Simulation summary

At the r2SCAN meta-GGA level, the recoil ejection of AlF from the surface of rearranged form of amorphous Al2O3 with F, then modified (O replaced by 2 F: 1.8 per nm²) (outward-normal kick to the whole AlF group, 1 Al-O and 3 Al-F bonds to the surface, Al 1.46 Å below the highest atom, 1.11 nm² cell, 0 K) (remark: a learned potential made the glass) shows an average net atomic charge (Bader) per O atom bonded to it before the recoil is applied of -1.62 e.

According to r2SCAN meta-GGA, the recoil ejection of HfF from the surface of reconstructed m-HfO2(001) (initially bare) with 5.7 per nm² of O→2 F substitutions (outward-normal kick to the whole HfF group, 3 Hf-O and 3 Hf-F bonds to the surface, Hf 1.69 Å below the highest atom, 1.06 nm² cell, 0 K) has an average net atomic charge (Bader) per O atom bonded to it before the recoil is applied of -1.33 e.